First-principles data

Task: estimate the PET-OMat-S (machine-learned potential) result for Ti<sub>2</sub>WAl<sub>2</sub> (C2/m) (ε<sub>biax</sub> = -2.4% in the (001) plane).
Answer: E(ε) − E(0) 16.88 meV atom⁻¹ and average in-plane normal stress (+ tensile, − compressive) -7.257 GPa

Task: estimate the DFT (r2SCAN) result for Sr<sub>2</sub>GaP<sub>2</sub>O<sub>8</sub>F<sub>2</sub> (P2<sub>1</sub>/c) (ε<sub>biax</sub> = +1.5% in the (001) plane).
Answer: E(ε) − E(0) 2.644 meV atom⁻¹ and average in-plane normal stress (+ tensile, − compressive) 2.159 GPa